Computed values

compound  space group  method  formation energy [eV per atom]  experiment
orthorhombic InS  Pnnm  vdW-DF-cx  -0.56  formation enthalpy -0.7157 eV/atom (298.15 K)